First-principles data

Calculations on TiNbVN3 in P-6m2 (P-6m2 order with 0% unlike pairs) with PBEsol (remark: doubtful: it includes the strain energy of another functional's geometry) yield a ΔE vs. P3m1 order of 8.753 meV atom⁻¹.